At the r²SCAN+rVV10 level, YSc2Sb (Cmcm, orthorhombic) shows a mean Bader basin volume (Y) of 21.7 Å³, a mean Bader basin volume (Sc) of 20.6 Å³ and a mean Bader basin volume (Sb) of 40.6 Å³.
At the DFT-r2SCAN level, Na4Sn3S8 (C2/c, monoclinic) shows a mean Bader basin volume (Na) of 10.3 Å³, a mean Bader basin volume (Sn) of 17.0 Å³ and a mean Bader basin volume (S) of 34.3 Å³.